Simulation summary

| Formula | Space group | Functional | Cell volume per atom [Å3/atom] |
|---|---|---|---|
| SnPb5S5Se | No. 156 | AM05 | 25.9 |
| Sn5Si3 | Cm | r²SCAN | 29.1 |